DFT results

| formula | symmetry | method | remark | net moment [μB per atom] |
|---|---|---|---|---|
| tetragonal Cs2CaBr4 (cesium calcium bromide) | I4/mmm | r2SCAN+rVV10 | - | 0.00 |
| hexagonal intermetallic SrPtBi | P-6m2 | r2SCAN+rVV10 | - | 0.00 |
| YbBeSi | P63/mmc | BEEF-vdW | - | 0.00 |
| TbAgTe2 | P212121 | DFT-r2SCAN | 4f moments left out | 0.00 |
| cubic GeCl4 | P-43m | rev-vdW-DF2 | - | 0.00 |
| trigonal Tm2KPS2 | P-3m1 | DFT-r2SCAN | 4f moments left out | 0.00 |
| CsThAu4 | P6/mmm | DFT-r2SCAN | - | 0.00 |
| tetragonal BaTiO3 (barium titanium oxide) | I4cm | DFT-r2SCAN | - | 0.00 |
| trigonal Ra2H (radium hydride) | P3m1 | r2SCAN+rVV10 | - | 0.24 |
| orthorhombic TaBeB (tantalum beryllium boride) | Pmmm | DFT-r2SCAN | - | 0.00 |
| rhombohedral Cs5AgCl4 (cesium silver chloride) | R-3m | DFT-r2SCAN | - | 0.00 |
| tetragonal CsBS2 | I4/mcm | DFT-r2SCAN | - | 0.00 |
| rhombohedral intermetallic Na5LiBi2 | R-3m | r2SCAN+rVV10 | - | 0.00 |
| BaCN2 | Immm | r2SCAN+rVV10 | - | 0.00 |
| orthorhombic Cs2PbAs2 (cesium lead arsenide) | Ibam | r2SCAN+rVV10 | - | 0.00 |
| RaS | Cmcm | rev-vdW-DF2 | - | 0.00 |